rev-vdW-DF2 gives splitting of Ru(CO)3* into co-products Ru(CO)2* and CO* on the (10-11) face of ruthenium (remark: this method puts whole depositions too far uphill; a ligand is bound by another atom than usual) a ΔEr (each adsorbed species calculated separately) of -0.70 eV. HSE06 on r2SCAN+rVV10 geometries gives a substrate-free Hf0.5Zr0.5O2 film 6 cation layers thick, cut parallel to the (010) plane of the monoclinic P21/c crystal (Hf and Zr in alternate planes, with 1 HF taken up on each face per 27 Å² cell) (remark: not checked against measurements) a surface energy γ (mean of both faces, relative to the crystal and free HF at 0 K) of 0.31 J/m2, an E − E_ref (ref.: bulk monoclinic P21/c with isolated HF at 0 K) of 85.7 meV per cation and a ΔE per adsorbed HF with respect to the clean film (negative when adsorption is favored) of -1.732 eV.